Na2Li2TaNb3O12 [R3] by MACE-MPA-0 (machine-learned potential) (remark: doubtful: the cell and its end members may not have kept one structure) → energy of mixing from NaLiNb2O6 and NaLiTa2O6 in the R3 structure -2.062 meV/atom